Calculated properties

rev-vdW-DF2 predicts that NO on Rh(111) with 6.0 preadsorbed Cl atoms per nm² (simulation cell of 1.01 nm² in the surface plane) (remark: this method missed its lab check on clean surfaces) has a surface binding energy of the adsorbate, E_b (negative if bound) of -2.29 eV and a ΔE_ads relative to the clean surface (positive = weaker adsorption) of 0.39 eV. rev-vdW-DF2 gives adsorbed SiH₄ on CoSi(100) (mixed Co/Si termination, PF₃ precoverage 4.3 nm⁻²) (simulation cell of 1.17 nm² in the surface plane) (remark: this method missed its lab check on clean surfaces) a surface binding energy of the adsorbate, E_b (negative if bound) of -1.02 eV. rev-vdW-DF2 predicts that C₂H₅-precovered Ru(0001) (4.9 C₂H₅ per nm²) with adsorbed CH₃CH(CH₃)OH (simulation cell of 1.02 nm² in the surface plane) (remark: this method missed its lab check on clean surfaces; the layer has a lower arrangement that the search missed; the search may have missed a lower arrangement of the layer) has a surface binding energy of the adsorbate, E_b (negative if bound) of -0.59 eV and a ΔE_ads relative to the clean surface (positive = weaker adsorption) of 0.32 eV. r2SCAN+rVV10//rev-vdW-DF2 predicts that SiF₄/Mo₃Si(110) (Si-terminated, Si precoverage 14.8 nm⁻²) (simulation cell of 1.35 nm² in the surface plane) (remark: the same calculation in rev-vdW-DF2 missed its lab check on clean surfaces; the layer has a lower arrangement that the search missed) has a surface binding energy of the adsorbate, E_b (negative if bound) of -0.30 eV and a ΔE_ads relative to the clean surface (positive = weaker adsorption) of -0.02 eV. r2SCAN+rVV10 gives acetic acid adsorbed on fluorinated MgO(111), with 13.1 bridging F per nm² (not dissociated, surface concentration 1.09E14 cm-2) (remark: not checked against measurements) an adsorption energy, negative when adsorption is favourable of -0.30 eV. r2SCAN+rVV10//rev-vdW-DF2 gives chd adsorbed on Ir(111) precovered with 1.9 (MeCp) per nm² (1.61 nm² cell, chd: 1,3-cyclohexadiene) (remark: the same calculation in rev-vdW-DF2 missed its lab check on clean surfaces) a surface binding energy of the adsorbate, E_b (negative if bound) of -2.58 eV. RPBE-D3//r2SCAN+rVV10 predicts that trisilylamine adsorbed on GaN(0001), with NH2 on three in four of the top Ga atoms and NH3 on the rest (not dissociated, surface concentration 0.95E14 cm-2) (remark: not checked against measurements; the slab has an unscreened polarization field) has an adsorption energy, negative when adsorption is favourable of -0.49 eV. optB88-vdW//rev-vdW-DF2 gives Al(CH3)Cl2 adsorbed on Al-terminated D023-ZrAl3(110) (remark: the same calculation in rev-vdW-DF2 missed its lab check) a surface binding energy of the adsorbate, E_b (negative if bound) of -1.92 eV and a formation energy w.r.t. Al(s) + CH₄(g) + HCl(g) + H₂(g) of -3.70 eV. RPA+rSE@PBEsol//r2SCAN+rVV10 predicts that MoF6 adsorbed on bare monoclinic HfO2(001) (coverage 0.95 per nm², intact) (remark: not checked against measurements; partly dissociated, with a bond stretched by over 18%; the surface is metastable, as it has a lower form; at best metastable, as a reacted form is lower in r2SCAN+rVV10; a bond of the surface opens) has an adsorption energy, negative when adsorption is favourable of -2.79 eV. rev-vdW-DF2//r2SCAN+rVV10 predicts that H2 adsorbed on Si(111), with one CH3 on each top Si atom (coverage 0.87 per nm², intact) (remark: not checked against measurements) has an adsorption energy, negative when adsorption is favourable of -0.04 eV. r2SCAN+rVV10//rev-vdW-DF2 gives atomic I adsorbed on Si-terminated CoSi2(111) precovered with 2.7 Me-amd per nm² (1.49 nm² cell, Me-amd: N,N'-dimethylacetamidinate) (remark: the same calculation in rev-vdW-DF2 missed its lab check on clean surfaces; the layer rearranges into a lower form than its reference; the layer has a lower arrangement that the search missed) a surface binding energy of the adsorbate, E_b (negative if bound) of -2.84 eV. RPBE//rev-vdW-DF2 predicts that C₂H₅-precovered Mo(110) (3.6 C₂H₅ per nm²) with adsorbed MoI₄ (simulation cell of 1.12 nm² in the surface plane) (remark: the same calculation in rev-vdW-DF2 missed its lab check on clean surfaces; an adsorbed state may be short-lived; it may split as it lands) has a surface binding energy of the adsorbate, E_b (negative if bound) of -2.29 eV. ωB97M-V//r2SCAN+rVV10 predicts that SiF₄ adsorption on fluorinated bixbyite Y₂O₃(111), bridging F coverage 3.1 nm⁻² (not dissociated, surface concentration 0.52E14 cm-2) (remark: not checked against measurements) has an adsorption energy, negative when adsorption is favourable of -2.24 eV.